Computed values

Cd$_{2}$TeSe in No. 122, selenium vacancy defect, under the most favorable growth conditions for the defect / r²SCAN+rVV10 with HSE06 band edges (remark: further charges may be stable) / defect formation energy E^f for a mid-gap Fermi level 1.45 eV
orthorhombic perovskite lanthanum scandium oxide, lanthanum vacancy defect, under the most favorable growth conditions for the defect / r²SCAN with HSE06 band edges / defect formation energy E^f for a mid-gap Fermi level -0.10 eV
In$_{7}$GeIrO$_{8}$ in No. 216, germanium vacancy defect, under the most favorable growth conditions for the defect / r²SCAN with HSE06 band edges / defect formation energy E^f for a mid-gap Fermi level 4.93 eV
LiBeN in No. 14, nitrogen-site sulfur, under the most favorable growth conditions for the defect / r²SCAN with HSE06 band edges / defect formation energy E^f for a mid-gap Fermi level 2.63 eV
Al$_{4}$SnSe$_{7}$ in No. 7, hydrogen in an interstitial position, under the most favorable growth conditions for the defect / r²SCAN+rVV10 with HSE06 band edges / defect formation energy E^f for a mid-gap Fermi level 1.71 eV
NaCl-type lanthanum monophosphide, lanthanum-site calcium, under the most favorable growth conditions for the defect / r²SCAN+rVV10 with HSE06 band edges / defect formation energy E^f for a mid-gap Fermi level 0.71 eV
Ga3AlO6 in R-3, Al on Ga's site, site 6c at 0 0 0.07, in the growth that favours it most / r²SCAN with HSE06 band edges (remark: Its formation energy is below zero at every Fermi level, so either the crystal takes up this defect in bulk, or a competing phase that would limit it isn't listed) / defect formation energy E^f for a mid-gap Fermi level -0.16 eV
bismuth oxysulphide in No. 139, sulfur vacancy defect, under the most favorable growth conditions for the defect / r²SCAN with HSE06 band edges (remark: further charges may be stable; By its imaginary polar vibration the perfect crystal would distort at 0 K, and these numbers are for the undistorted form) / defect formation energy E^f for a mid-gap Fermi level -0.49 eV
Be2SnGeAs4 in I-4, Fe on Sn's site, in the growth that favours it most / r²SCAN with HSE06 band edges (remark: further charges may be stable) / defect formation energy E^f for a mid-gap Fermi level 0.88 eV
In$_{2}$TeSe$_{2}$ in No. 109, native selenium interstitial, under the most favorable growth conditions for the defect / r²SCAN+rVV10 with HSE06 band edges (remark: further charges may be stable) / defect formation energy E^f for a mid-gap Fermi level 0.66 eV
indium trifluoride in No. 167, fluorine vacancy defect, under the most favorable growth conditions for the defect / r²SCAN with HSE06 band edges / defect formation energy E^f for a mid-gap Fermi level -0.76 eV
ScAl$_{7}$N$_{8}$ in No. 8, aluminum vacancy defect, 2a site at x = 0.51, y = 0, z = 0.01, growth conditions giving the lowest defect formation energy / r²SCAN with HSE06 band edges (remark: further charges may be stable) / defect formation energy E^f for a mid-gap Fermi level 5.99 eV